DFT results

m-hafnium(IV) oxide, C_O-Sn_Hf, at the O site with 3 Hf neighbors (average distance 2.08 Å), spin moment 0 μB in the +2 charge state and 1 μB in the +1 charge state, with the +1 charge state in a metastable structure
functional: HSE06 hybrid DFT
remark: it has rearranged away from the named sites; one charge is never the lowest (negative U); the host also self-traps holes; such energies were too low in their lab check
vertical emission energy if radiative (hole capture at charge +1): 3.49 eV
vertical photoionization energy (hole release from charge +2): 5.61 eV

indium monophosphide (InP), point defect Na_In, total magnetic moment 0 μB for q = 0 and 1 μB for q = -1
functional: HSE06 hybrid DFT
remark: the spin is unsure
transition level above valence band (0/-1): 0.27 eV
transition level below conduction band (0/-1): 1.08 eV

rutile TiO2 (P42/mnm), Rh on Ti's site, charge +2, spin 3/2, about C2 symmetry, nucleus: O with 3 Ti at 1.95 to 1.98 Å, 3.53 Å from the atom with the most spin, mean of 4 alike
functional: HSE06 hybrid DFT
remark: the ground state is unsure
isotropic ¹⁷O hyperfine coupling a: -1.04 MHz
axial ¹⁷O hyperfine coupling b (A∥ = a + 2b): -0.79 MHz
quadrupole coupling eQVzz/h of ¹⁷O: 1.84 MHz
field-gradient asymmetry η: 0.79
net spin on the atom (in its Voronoi cell): 0.016 electrons
net p spin on the atom (in its PAW sphere): 0.015 electrons

baddeleyite (zirconium(IV) oxide), Hf_Zr-O_i, charge +2, atom: Zr with 8 O at 2.05 to 2.29 Å, 2.3 Å from the defect
functional: r2SCAN meta-GGA
Bader charge of Zr (ground state): 2.63 e
change in the Bader charge of Zr (from the perfect crystal): -0.03 e

F_i in a-In-Ga-Zn-O (In:Ga:Zn = 3:2:1), site where it relaxes to a fluoride ion in charge state -1, F coordinated to two In atoms at 2.16 and 2.26 Å, EF at the CBM, relative to ½F2
functional: r2SCAN meta-GGA
remark: a learned potential made the glass; not checked against measurements; one site in one model
formation energy (charge -1): -3.17 eV

amorphous In-Zn-O with In:Zn = 1:1, In atom (bonded to 6 O; 3.33 Å from the defect) at an O vacancy holding one H (charge +1; as H on metal; the missing O was bonded to 2 In and 2 Zn; nearest metals Zn at 1.9 Å, In at 2.1 Å, In at 2.2 Å, Zn at 2.3 Å and Zn at 3.0 Å)
functional: r2SCAN meta-GGA
remark: such values missed their lab check, which had only other elements; a learned potential made the glass
quadrupole coupling C_Q of ¹¹⁵In: 241 MHz
field-gradient asymmetry η: 0.24

bare Mo(110), band of the symmetric Mo-C stretch of C bonded to Co, three Mo and O (mixed with the skeletal bend at C bonded to Co, three Mo and O; one mode per cell) at the reacting site after the step CoCp(CO)2 → Co(C5H5)(CO)* + CO*, 1.1 nm² cell
functional: r2SCAN+rVV10
remark: the product may have lower forms
mean length of the stretching bonds: 2.192 Å
Cartesian force constant between the bond's two atoms (along the bond): 5.1 eV/Å²
share of the named motion in the band: 25 %

bare RuAl(110), ordered monolayer of the phosphonic acid C2H7O3P (R-PO(OH)2 → RPO3H* + ½ H2, R = ethyl), 3.99 molecules per nm², 1 per cell
functional: rev-vdW-DF2
remark: this kind of calculation missed its lab check; r2SCAN+rVV10's magnetism here may be an artefact
monolayer thickness (from the uncoated surface's top atom to the molecules', not counting H): 4.4 Å

hafnium zirconate (HfZrO4) (Pc, No. 7), Al_Zr-F_O, polar orthorhombic phase, Hf and Zr in alternate (001) planes, charge +1, spin 1/2, on the O site with 2 Hf and 1 Zr at a mean 2.11 Å, about C1 symmetry, nucleus: Zr with 7 O at 2.08 to 2.26 Å, 3.6 Å from the atom with the most spin
functional: r2SCAN on HSE06 geometries
remark: a lower, rearranged state exists; the isotropic part is numerically unsure by about 3 MHz; the isotropic part lacks core polarization; in a test radical the isotropic part was over 25% off the all-electron value
isotropic ⁹¹Zr hyperfine coupling a: 5.76 MHz

pre-reactive complex for the protonolysis reaction Ti(OH)3Br + H2O → Ti(OH)4 + HBr in the gas phase, multiplicity: singlet
functional: ωB97M-V//ωB97X-D3(BJ)
remark: not checked against measurements
enthalpy at 298 K relative to the separated reactants: -38.5 kJ/mol

amorphous In-Zn-O with In:Zn = 1:5, O atom (bonded to 3 In and 1 Zn; 3.26 Å from the defect) at an O vacancy holding one H (charge +1; as H on metal; the missing O was bonded to 1 In and 3 Zn; nearest metals In at 2.0 Å, Zn at 2.1 Å, Zn at 2.3 Å, Zn at 3.1 Å and Zn at 3.2 Å)
functional: r2SCAN meta-GGA
remark: not checked against measurements; a learned potential made the glass; without the cell's charged background, about 0.2 eV higher per unit of positive charge; with the core hole its sign may differ
initial-state O 1s binding-energy shift (relative to its element's mean in the defect-free film): 0.10 eV
initial-state O 1s binding-energy shift (relative to the same atom without the defect): -0.02 eV

zinc-blende GeSi (F-43m, No. 216), point defect Mn_Si, an ordered alloy, charge -1, spin 2, about Cs symmetry, nucleus: Ge with 3 Si at 2.36 to 2.40 Å and 1 Mn at 2.47 Å, 2.47 Å from the atom with the most spin, mean of 2 alike
functional: DD-PBE0 on HSE06 geometries
remark: may be spin-contaminated; the isotropic part lacks core polarization
isotropic ⁷³Ge hyperfine coupling a: 6.69 MHz
axial ⁷³Ge hyperfine coupling b (A∥ = a + 2b): 0.57 MHz

vapor-phase ligand metathesis of MoO2Br2 with GeH4 giving MoH(O)2Br and GeH3Br
functional: ωB97X-D3(BJ)
activation entropy at 298 K and 1 bar (from separated reactants, singlet path): -141.9 J/(mol K)
zero-point contribution to the activation enthalpy (from separated reactants, singlet path): 5.1 kJ/mol

SiO2 (P42/mnm), rutile-type structure, in tension along [110], other stresses relaxed
functional: RPBE
remark: past the first instability in r2SCAN
true tensile stress (at 5% tensile strain): 17.0 GPa
true tensile stress (at 7.5% tensile strain): 21.3 GPa
true tensile stress (at 10% tensile strain): 23.7 GPa
true tensile stress (at 11.2% tensile strain): 24.5 GPa
true tensile stress (at 12.5% tensile strain): 24.8 GPa
true tensile stress (at 15% tensile strain): 24.5 GPa

alpha-aluminum(III) oxide, C_O-Cu_i, charge state 0, total spin 1/2, approximate point group C1
functional: r2SCAN on HSE06 geometries
net spin on all the Al atoms: 0.05 electrons
net spin on all the C atoms: 0.33 electrons
net spin on all the Cu atoms: 0.39 electrons
net spin on all the O atoms: 0.22 electrons

amorphous In-Ga-Zn oxide (In:Ga:Zn = 1:3:6), Zn atom (bonded to 4 O at 1.94 to 2.10 Å), defect-free, quenched sample 7
functional: HSE06 on r2SCAN geometries
remark: such values missed their lab check; a learned potential made the glass
quadrupole coupling C_Q of ⁶⁷Zn: 25.0 MHz

zirconium(IV) silicate (ZrSiO4) (I4_1/amd, No. 141), F_O-N_O, charge +1, spin 1/2, about Cs symmetry, nucleus: O with 1 Si at 1.63 Å and 2 Zr at 2.12 to 2.33 Å, 2.99 Å from the atom with the most spin, mean of 2 alike
functional: PBEsol on HSE06 geometries
isotropic ¹⁷O hyperfine coupling a: -3.03 MHz
axial ¹⁷O hyperfine coupling b (A∥ = a + 2b): -2.78 MHz
quadrupole coupling eQVzz/h of ¹⁷O: -2.59 MHz
net spin on the atom (in its Voronoi cell): 0.017 electrons

titanium disilicide (TiSi2) (Cmcm, No. 63), point defect P_i, P pushes one Si aside and takes its lattice position, PH3/H2 atmosphere at 1 bar of each gas, barring compound formation
functional: r2SCAN meta-GGA
remark: not checked against measurements; the lowest interstitial has a host atom off its site, which may take a high barrier to reach; in the undisturbed crystal it would dissolve less, bind to vacancies more strongly and perhaps move faster
log10 of the solubility in P atoms per host atom (100 °C): -58.5
log10 of the solubility in P atoms per host atom (400 °C): -32.0
log10 of the solubility in P atoms per host atom (800 °C): -19.5

gallium monoarsenide (GaAs), point defect C_i, net magnetization 1 μB (q = +1), 2 μB (q = 0), metastable geometry for q = +1
functional: HSE06 hybrid DFT
remark: the spin is unsure; such values missed their lab check
relaxation energy (charge +1, from the geometry of charge 0): 0.14 eV
Huang Rhys factor (charge +1, from the geometry of charge 0): 6.7
effective phonon energy (charge +1, along the +1/0 configuration coordinate): 20 meV
relaxation energy (charge 0, from the geometry of charge +1): 0.16 eV
Huang Rhys factor (charge 0, from the geometry of charge +1): 7.1
effective phonon energy (charge 0, along the +1/0 configuration coordinate): 21 meV

interstitial boron impurity just beneath the (110) face of rhodium, 1.6 B atoms/nm², lowest-energy site within 2.15 Å below the surface
functional: rev-vdW-DF2
remark: a host atom moved far off its site
vibrational frequency of B in the fixed host (lowest of three modes): 265 cm⁻¹
vibrational frequency of B in the fixed host (middle of three modes): 346 cm⁻¹
vibrational frequency of B in the fixed host (highest of three modes): 670 cm⁻¹

CCHCC* → CHCC* + C* on aluminum/copper-terminated θ-CuAl2(101)
functional: rev-vdW-DF2
remark: the surface itself rearranges
C-C distance in the transition state (breaking bond): 2.23 Å
magnitude of the transition state's imaginary frequency (rigid slab): 305 cm-1
net Bader charge on the adsorbate in the transition state: -4.24 e
zero-point correction to the forward barrier: -0.07 eV

p(2×2)-O/Ir(111) (0.25 ML, fcc hollow), Cl atom (bonded to Mo, and to Ir of the surface; Cl-Mo 2.64 Å, Cl-surface Ir 2.43 Å) of intact adsorbed MoOCl4, at a coverage of 0.98/nm²
functional: r2SCAN ΔSCF on r2SCAN+rVV10 geometries
remark: its lab check passed, but had no case like this; at best metastable, as a reacted form is lower
core-level Cl 2p3/2 binding energy (from the Fermi level, calibrated to one measured line): 197.81 eV

adsorbate-free Cu(100) surface, ordered monolayer of the sulfonic acid C4H10O3S (R-SO3H → RSO3* + ½ H2, R = butyl), 1-molecule cell, 3.94 molecules/nm²
functional: BEEF-vdW on rev-vdW-DF2 geometries
remark: this kind of calculation missed its lab check; such changes were mostly too negative
change in work function on coating: -1.81 eV

gas-phase formation of WH3(O)Cl and HCl from WH2(O)Cl2 and H2 by protonolysis
functional: PBE0-D3(BJ)//ωB97X-D3(BJ) (ωB97X-V for some structures)
remark: the same calculation in ωB97M-V missed its lab check on activation energies
activation enthalpy at 298 K (from separated reactants, singlet path): 95.5 kJ/mol

aqueous HF plus H3O⁺ cleavage of the Si-O bond at SiF2-O in the strained SiO2 ring model SiF2O(SiH2O), associative reaction path, 1 M etchant as a preformed complex, 3 added explicit waters
functional: LC-ωPBE-D3(BJ)/SMD//B3LYP-D4
remark: this method missed its lab check
Gibbs energy of the reactant complex relative to the separated reactants (25 °C): 33.6 kJ/mol
Gibbs energy of the intermediate relative to the separated reactants (adduct, 25 °C): -35.9 kJ/mol
Gibbs energy of the product complex relative to the separated reactants (25 °C): -94.5 kJ/mol

Langmuir–Hinshelwood step Ru(CO)5* + O* → Ru(CO)4* + CO2* on the (0001) surface of Ru precovered with 10.1 O per nm², periodic surface cell of 1.59 square nanometres
functional: harmonic transition-state theory on rev-vdW-DF2
remark: this method missed its lab check on clean surfaces' barriers; an adsorbed state may be short-lived; the path may rise further; only an estimate, as no saddle converged; may be too fast, as any rise to the separated fragments isn't counted
log10 of the forward rate constant in s⁻¹ (200 °C, per site at unit coverages): -6.7
log10 of the forward rate constant in s⁻¹ (300 °C, per site at unit coverages): -3.2
log10 of the forward rate constant in s⁻¹ (400 °C, per site at unit coverages): -0.8

NaCl-type AlN with 8.33% Li and 8.33% P substitution on the cation sublattice, stress-free, Al40Li4P4N48 SQS supercell, one configuration
functional: HSE06 on r2SCAN+rVV10 geometries
remark: this method missed its lab check
calculated band gap (counting any defect levels): 3.68 eV

Pca2₁ Hf0.5Zr0.5O2 with 6.25% Al on cation sites and 3.12% Cl on anion sites, fully relaxed at zero stress, one Hf15Zr15Al2O62Cl2 special quasirandom structure, uniform switching path that exchanges the polar and spacer layers
functional: HSE06 on r2SCAN+rVV10 geometries
calculated band gap (at the transition state): 5.53 eV

Re on Ta's site in amorphous Ru50Ta50, mean over sites
functional: r2SCAN meta-GGA
remark: not checked against measurements; a learned potential made the glass; only 1 site gave a value; sites were chosen for an easy hop of the host's atom
barrier to hop into a neighbouring Ta vacancy: 1.29 eV

Ge(100)-(2×1) with every dimer capped by one OH and one H, the OH groups aligned on one side of the row, C atom (in C9H17N2Zr; bonded to H, 2 C and Zr; one of 5 alike) of the adsorbed product of the step O-H* + ZrCp(NMe2)3 → O-Zr(C5H5)(NMe2)2* + HNMe2, at a coverage of 0.78/nm²
functional: r2SCAN+rVV10
remark: the product may have lower forms
bond length C-H: 1.08 Å
shortest bond length C-C: 1.41 Å
longest bond length C-C: 1.42 Å
bond length C-Zr: 2.55 Å
height above the adsorbate-free surface's top heavy atom: 3.6 Å

tantalum(III) nitride (TaN) (P-6m2, No. 187), Fe diffusing by the vacancy mechanism, Ta-site substitutional–vacancy pair, vacancy also on the Ta site
functional: PBEsol on r2SCAN geometries
remark: not checked against measurements; activation energies built on it missed their lab check
migration barrier (within the (001) plane): 3.13 eV
upper bound on the migration barrier (in all three dimensions): 4.25 eV
top of the highest hop in which the guest moves (above the lowest guest-vacancy pair): 1.90 eV

amorphous Ga-Zn-O with Ga:Zn = 5:1, Ga atom (with a share of the trapped electrons; neighbours O at 1.84, 1.90 and 1.96 Å; nearest metal Ga at 2.39 Å; 1.56 Å from the defect) at an O vacancy (charge 0; the missing O was bonded to 3 Ga; nearest metals Ga at 1.5 Å, Ga at 1.6 Å, Ga at 2.8 Å, Ga at 3.1 Å and Ga at 3.7 Å)
functional: HSE06 ΔSCF on r2SCAN geometries
remark: not checked against measurements; a learned potential made the glass
core-level Ga 2p binding-energy shift (relative to its element's mean in the defect-free film): -0.19 eV